DFT results

RPBE//rev-vdW-DF2 gives the N<sub>2</sub>H<sub>4</sub> adsorbate on Ru(0001) precovered with ethylcyclopentadienyl at an areal density of 1.9 nm⁻² (1.59 nm² surface supercell) (remark: the same calculation in rev-vdW-DF2 missed its lab check on clean surfaces; the clean surface's cell may differ in width) a change in adsorption energy from the clean surface (positive if weaker) of 0.93 eV.
a collision-limit estimate on ωB97M(2)//PBE0-D3(BJ) with Lindemann falloff gives the gas-phase reaction Ir(acac)(CO)2 → Ir(CO)2 + acac (acac: acetylacetonate) (remark: not checked against measurements; spin-orbit coupling is treated only roughly) a log10 of an upper bound on the rate constant in s⁻¹ (300 °C, in 100 Pa of N2) of -20.9.
a mean-field microkinetic model on r²SCAN+rVV10//rev-vdW-DF2 (worse than guessing on published processes) predicts that thermal ALD of NiSi2 on Si-terminated NiSi2(111) from Ni(CH2CHCH2)Cp, then SiHCl3, then H2 (doses: 10 Pa for 2 s then 100 Pa for 10 s then 100 Pa for 10 s, with 5 s purges) (remark: this model missed its lab check; growth from the precursor alone may be false; the model has no sink for the precursor's carbon, so any that stays limits growth; saturation is unsure, as dense layers rebuild the surface; no growth of NiSi2, with solid C favoured; that may be false, as this functional puts deposition too far uphill; not yet steady) has a net Ni growth per cycle (100 °C) of 0.00 atoms/nm², a net Si growth per cycle (100 °C) of 0.00 atoms/nm², a net Ni growth per cycle (200 °C) of 0.033 atoms/nm² and a net Si growth per cycle (200 °C) of 0.0066 atoms/nm².
DD-PBE0 gives O interstitial in low-density amorphous InGaZnO<sub>4</sub> (4.75 g/cm³) (at a site where it rests at charge 0 as a peroxide ion, with O bonded to Ga at 1.94 Å, Zn at 2.21 Å, and O bonded to Ga at 2.05 Å, In at 2.21 Å) (remark: a learned potential made the glass; not checked against measurements, and a related check on crystals missed; a single hole may be bound too weakly; one site in one model; includes a lasting rearrangement of the glass) a transition level below conduction band (0/-1) of 1.90 eV, a transition level below conduction band (-1/-2) of 1.96 eV, a transition level above valence band (0/-1) of 2.35 eV and a transition level above valence band (-1/-2) of 2.29 eV.
PBEsol (partly with r²SCAN force constants) + T-matrix and Boltzmann transport gives C on the In site in zinc-blende indium(III) phosphide (No. 216) (N<sub>defect</sub> = 1e20 cm^-3, charge state +1, free-carrier scattering omitted) (remark: the same calculation in r2SCAN missed its lab check on dopants that give free carriers; the defect's scattering is probably a little low) a mean phonon-defect scattering rate (0.5 THz) of 0.077 ns⁻¹, a mean phonon-defect scattering rate (1 THz) of 2.1 ns⁻¹, a mean phonon-defect scattering rate (1.5 THz) of 25 ns⁻¹, a mean phonon-defect scattering rate (2 THz) of 65 ns⁻¹ and a mean phonon-defect scattering rate (3 THz) of 300 ns⁻¹.
r²SCAN + transition-state theory with a kT/h prefactor gives near-interfacial V_O in an amorphous HfO<sub>2</sub>/Al<sub>2</sub>O<sub>3</sub> bilayer, both layers amorphous (0.9 Å into the amorphous HfO2 from interface 1, total charge 0, reaction: among the atoms of the O vacancy + H2, a step that breaks Hf-H, Hf-H and Al-H and forms Hf-H, Hf-H and Al-H) (remark: one path at one site in one model; a more direct path may be much lower; not checked against measurements) a log10 of the zero-point-corrected forward rate per second (at 125 °C) of -10.4, a log10 of the zero-point-corrected forward rate per second (at 400 °C) of -0.7, a log10 of the zero-point-corrected reverse rate per second (at 125 °C) of -10.4 and a log10 of the zero-point-corrected reverse rate per second (at 400 °C) of -0.7.
LC-ωPBE-D3(BJ)/SMD//B3LYP-D4 predicts that the aqueous cleavage of the Si-N bond of Si(NH2)3-NHSiH3 (a cluster model of silicon nitride) by HF2⁻ with NH4⁺ (3 further explicit waters, etchant at 1 mol/L, its parts already together, associative path) (remark: this method missed its lab check) has a Gibbs energy of the reactant complex relative to the separated reactants (25 °C) of 5.6 kJ/mol, a Gibbs energy of the first transition state relative to the separated reactants (Si-F forms, 25 °C) of 16.5 kJ/mol, a Gibbs energy of the first intermediate relative to the separated reactants (adduct, 25 °C) of -36.8 kJ/mol, a Gibbs energy of the second intermediate relative to the separated reactants (adduct, 25 °C) of -11.6 kJ/mol, a Gibbs energy of the third transition state relative to the separated reactants (H transfer, 25 °C) of 4.1 kJ/mol and a Gibbs energy of the third intermediate relative to the separated reactants (adduct, 25 °C) of 3.9 kJ/mol.
HSE06 ΔSCF on r²SCAN geometries gives an In atom (neighbours O at 2.10, 2.12, 2.16, 2.26 and 2.31 Å; nearest metal Ga at 3.10 Å; 2.56 Å from the defect) at interstitial H (charge +1; as a hydroxyl; nearest metals Ga at 2.4 Å, In at 2.6 Å, In at 2.7 Å, In at 2.8 Å and In at 3.1 Å) in amorphous 2:1:3 indium-gallium-zinc oxide (remark: not checked against measurements; a learned potential made the glass; without the cell's charged background, about 0.2 eV higher per unit of positive charge) a core-level In 3d binding-energy shift (relative to its element's mean in the defect-free film) of 0.61 eV.
r²SCAN+rVV10 gives monoclinic (P21/c) ZrO2 with Y on 6.25% of the cation sites, Ce on 3.12% of the cation sites and compensating vacancies on 1.56% of the O sites (stress-free, one quasi-random Zr29Y2CeO63 cell) (remark: not checked against measurements) an energy relative to the polar Pca21 phase of -15.7 meV per formula unit.
ωB97M-V/SMD//B3LYP-D4 with 12 explicit outer waters gives the conversion of [WO(OH)3(H2O)2] to [WOF(OH)2(H2O)2] in water with uptake of HF and release of H2O (remark: not checked against measurements, and ωB97M-V/SMD's mean absolute error on binding constants is 1.8 log units) a log10 of the equilibrium constant at 25 °C of 4.7 and a standard Gibbs energy of reaction at 25 °C of -26.6 kJ/mol.
DD-PBE0 on HSE06 geometries gives Pt on the Si site in α-quartz silicon dioxide (charge 0, spin 1, about C2 symmetry, nucleus: O with 2 Si at 1.61 to 1.62 Å, 4.22 Å from the atom with the most spin, mean of 2 alike) an isotropic ¹⁷O hyperfine coupling a of -0.57 MHz, an axial ¹⁷O hyperfine coupling b (A∥ = a + 2b) of -1.32 MHz, a quadrupole coupling eQVzz/h of ¹⁷O of -4.94 MHz and a net spin on the atom (in its Voronoi cell) of 0.013 electrons.
RPBE ΔSCF on r²SCAN+rVV10 geometries predicts that a C atom (in C8H8O2Ru; bonded to 2 H and 2 C; one of 2 alike) of reacted tricarbonyl(1,3-cyclohexadiene)ruthenium (split into C8H8O2Ru (on W) and CO (on W)) on bare W(110) (coverage 0.88 per nm²) (remark: not checked against measurements; other products may be lower; a charge-transfer final state, so the main line may lie higher) has a core-level C 1s binding-energy shift (relative to C bonded to 2 H and 2 C in gaseous Ru(chd)(CO)3, after adding the adsorbate-free surface's work function) of -1.27 eV.
DFT-r2SCAN predicts that an O atom (neighbours Ga at 1.82 Å (which has 3 O), Ga at 1.90 Å (6 O), In at 2.16 Å (6 O); 3.12 Å from the defect) at an O vacancy (charge +1; the missing O was bonded to 2 In and 2 Ga; nearest metals Ga at 1.7 Å, In at 2.0 Å, In at 2.4 Å, Ga at 2.5 Å and Ga at 3.4 Å) in In-Ga-O in the amorphous phase (In:Ga at. ratio 1:2) (remark: a learned potential made the glass; this form is never the stable one in HSE06) has a net s spin on the atom (in its PAW sphere) of 0.003 electrons and a net p spin on the atom (in its PAW sphere) of 0.044 electrons.
ωB97M-V//ωB97X-D3(BJ) predicts that the gas-phase dissociation Al(vinyl)Cl⁺ → Al(vinyl) + Cl⁺ (remark: not checked against measurements) has a dissociation energy at 0 K of 9.59 eV.
DFT (LDA) predicts that a 4-layer stack of H-MoTe2 in AbA BcB AbA BcB stacking (stacking read from the bottom up, capitals denote anions, perpendicular displacement field D/ε0, positive from bottom to top, ions clamped, steps taken as upper minus lower vacuum with the bare field's potential drop subtracted) (remark: not checked against measurements) has an electrostatic potential step at -2 V/nm of -5139.5 mV, an electrostatic potential step at -1 V/nm of -2603.0 mV, an electrostatic potential step at -0.4 V/nm of -1083.7 mV, an electrostatic potential step at 0 V/nm of -70.3 mV, an electrostatic potential step at 0.4 V/nm of 943.1 mV and an electrostatic potential step at 1 V/nm of 2462.4 mV.
HSE06 on r²SCAN+rVV10 geometries predicts that P42/nmc HfO<sub>2</sub> with 12.5 cation% Ce layered plane by plane into adjacent cation planes normal to the polar phase's b-axis (Hf<sub>28</sub>Ce<sub>4</sub>O<sub>64</sub> supercell, zero stress) (remark: not checked against measurements) has a highest filled level relative to the polar Pca21 phase's (aligned at the anions) of -0.18 eV and a lowest empty level relative to the polar Pca21 phase's (aligned at the anions) of 0.00 eV.
scalar-relativistic PBE0 gives the B + Ir system (two neutral atoms in free space) (lowest-lying state found, measured from the free-atom dissociation limit) (remark: not checked against measurements) an interaction energy (0.2 Å apart) of 6118.8 eV, an interaction energy (0.25 Å apart) of 3743.6 eV, an interaction energy (0.3 Å apart) of 2451.1 eV, an interaction energy (0.35 Å apart) of 1661.6 eV, an interaction energy (0.4 Å apart) of 1153.8 eV and an interaction energy (0.45 Å apart) of 821.2 eV.
transition-state theory on rev-vdW-DF2//r²SCAN+rVV10 (no better than guessing on published processes) gives the initial uptake of HfCl4 after the inhibitor diethyl sulfide (100 Pa; a full layer wherever it stays) on clean ruthenium (0001) versus OH-terminated amorphous HfO<sub>2</sub> (6.7 OH/nm²) (precursor gas at 10 Pa) (remark: this method missed its lab check on sticking probabilities; first steps on ideal surfaces, not a film's selectivity; one patch of a glass that a learned potential made; the limits are for a further step that takes 1 s or no time; this approach missed its lab check on selectivity; uptake on HfO2 may be too high; uptake on Ru(0001) is rough) a lower limit of log10 of the uptake rate on Ru(0001) over that on HfO2 (150 °C) of -10.1, a lower limit of log10 of the uptake rate on Ru(0001) over that on HfO2 (250 °C) of -11.4, a lower limit of log10 of the uptake rate on Ru(0001) over that on HfO2 (350 °C) of -12.3, a upper limit of log10 of the uptake rate on Ru(0001) over that on HfO2 (150 °C) of 0.0, a upper limit of log10 of the uptake rate on Ru(0001) over that on HfO2 (250 °C) of -0.1 and a upper limit of log10 of the uptake rate on Ru(0001) over that on HfO2 (350 °C) of -0.4.
HSE06-D3//r²SCAN+rVV10 gives TMA on the clean GaAs(110) surface (0.74 intact molecules per nm²) (remark: the same calculation in r2SCAN+rVV10 missed its lab check; counts from the monomer, though the vapour can be largely dimers) an adsorption energy (negative if bound) of -1.42 eV.
ωB97M-V//ωB97X-D3(BJ) predicts that the SiH<sub>2</sub>Cl⁺ + Br + 2e⁻ channel in electron ionization of gaseous SiH<sub>2</sub>ClBr (remark: not checked against measurements) has a thermochemical threshold energy at 0 K of 11.72 eV.
PBEsol ΔSCF on r²SCAN+rVV10 geometries predicts that an O atom (in OH; bonded to H, and to Ti of the surface; donating an H bond to O) of reacted MeSO3H (split into CH3O2S (on Ti) and OH (on Ti)) on bare TiN(100) (coverage 0.86 per nm²) (remark: its lab check passed, but had no case like this; other products may be lower) has a core-level O 1s binding energy (from the Fermi level, calibrated to one measured line) of 530.81 eV.
B2GP-PLYP-D3(BJ)//ωB97X-D3(BJ) predicts that the reaction Mo(CO)(g) → Mo(g) + CO(g) (remark: not checked against measurements) has a bond dissociation energy at 0 K of 0.44 eV.
rev-vdW-DF2//r²SCAN+rVV10 predicts that SnCl4 adsorbed on Cl-passivated Si(100)-2×1 with each dimer atom bonded to one Cl (1.18 nm² surface unit cell) (remark: not checked against measurements) has a molecular adsorption energy (negative if bound) of -0.29 eV.
binary-encounter-Bethe (BEB) theory on Hartree-Fock orbitals with an ωB97M-V threshold predicts that gaseous Zn(iBu) (name: isobutylzinc) (remark: not checked against measurements) has a total electron-impact ionization cross section at 50 eV of 13.4 Å², a total electron-impact ionization cross section at 70 eV of 14.0 Å², a total electron-impact ionization cross section at 100 eV of 13.6 Å², a total electron-impact ionization cross section at 200 eV of 11.0 Å², a total electron-impact ionization cross section at 500 eV of 6.67 Å² and a total electron-impact ionization cross section at 1000 eV of 4.15 Å².
harmonic transition-state theory on r²SCAN+rVV10//rev-vdW-DF2 gives cleavage of hydrogen from surface-bound CH<sub>2</sub>CC, with CHCC and H both staying adsorbed, on CoSi<sub>2</sub>(111) terminated by silicon (remark: the same calculation in rev-vdW-DF2 missed its lab check on barriers) a log10 of the forward rate constant in s⁻¹ (200 °C) of 2.9, a log10 of the forward rate constant in s⁻¹ (300 °C) of 4.7, a log10 of the forward rate constant in s⁻¹ (400 °C) of 5.9 and a log10 of the backward rate constant in s⁻¹ (300 °C, per site at unit coverages) of 6.6.
LAK on r²SCAN geometries gives a Zn atom (bonded to 3 O and 1 H; to 4 O without the defect; 1.70 Å from the defect) at an O vacancy holding two H (charge +2; as one H on metal and a hydroxyl; the missing O was bonded to 1 In and 3 Zn; nearest metals Zn at 1.9 Å, Zn at 1.9 Å, In at 2.4 Å, Zn at 2.5 Å and Zn at 3.0 Å) in In-Zn-O in the amorphous phase (In:Zn at. ratio 1:3) (remark: such values missed their lab check; a learned potential made the glass) a quadrupole coupling C_Q of ⁶⁷Zn of -12.3 MHz.
rev-vdW-DF2 predicts that Al(CH<sub>2</sub>CHCH<sub>2</sub>)I(a) → AlI(a) + CH<sub>2</sub>CHCH<sub>2</sub>(a), CoAl(110), Al/Co termination (remark: this method puts whole depositions too far uphill) has a reaction energy (each species adsorbed separately) of -0.15 eV.
r²SCAN on r²SCAN+rVV10 geometries predicts that a surface O atom (bonded to O and 3 Hf; 4.6 Å below the adsorbate-free surface's top heavy atom; one of 2 alike) beside reacted XeF2 (split into Xe (with no bond to the surface) and 2 × F (on Hf)) on amorphous HfO<sub>2</sub> surface with OH at an areal density of 6.7 nm⁻² (coverage = 0.84/nm2) (remark: one small patch, and a learned potential made the glass; other products may be lower) has a Bader charge of O (ground state) of -0.68 e and a range of the initial-state O 1s shifts over the like atoms (highest less lowest) of 0.29 eV.
DFT-r2SCAN gives an O atom (bonded to 2 Ga and 2 Zn; 3.94 Å from the defect) at interstitial H (charge -1; as H on metal; nearest metals Ga at 1.6 Å, Ga at 2.1 Å, Ga at 2.9 Å, Zn at 3.1 Å and Zn at 3.2 Å) in amorphous Ga-Zn oxide (Ga:Zn = 2:1) (remark: such values missed their lab check; a learned potential made the glass; usually not the lowest form at this charge; includes a lasting rearrangement of the glass) a quadrupole coupling C_Q of ¹⁷O of -3.92 MHz and a field-gradient asymmetry η of 0.13.
HSE06 on r²SCAN geometries predicts that an In atom (neighbours O at 2.09, 2.17, 2.21 and 2.26 Å; nearest metal Zn at 3.01 Å; 2.01 Å from the defect) with the most spin in its sphere at an O vacancy (charge +1; the missing O was bonded to 2 In and 1 Zn; nearest metals In at 2.0 Å, Zn at 2.1 Å, In at 2.2 Å, In at 3.1 Å and In at 3.3 Å) in amorphous In-Zn oxide (In:Zn = 1:1) (remark: a learned potential made the glass; it may ionize in a larger cell; this form is never the stable one in HSE06) has a net s spin on the atom (in its PAW sphere) of 0.124 electrons, a net p spin on the atom (in its PAW sphere) of 0.081 electrons and a net d spin on the atom (in its PAW sphere) of 0.004 electrons.
DFT-r2SCAN predicts that Cu at the Ru(0001)/TiN(111) coincidence interface with N-terminated TiN (1.01 nm² of interface per solute atom, surface cell ratio 16:13, relative rotation 13.9°, residual TiN strain 0.3% / 0.3%) (remark: this method missed its lab check; an idealized interface, with no sites tried inside the TiN) has a Rice-Wang change in the work of separation per solute atom (negative if embrittling) (solute on the TiN fracture surface) of -0.21 eV and a change in the work of separation per area (solute on the TiN fracture surface) of -0.03 J/m².
ωB97M-V//PBE0-D3(BJ) predicts that the gas-phase reaction PH2(SH) → PH2 + SH (remark: not checked against measurements) has a bond dissociation enthalpy at 298 K of 282.6 kJ/mol, a Gibbs energy of reaction at 298 K and 1 bar of 240 kJ/mol, a Gibbs energy of reaction at 500 K and 1 bar of 211 kJ/mol and a Gibbs energy of reaction at 700 K and 1 bar of 183 kJ/mol.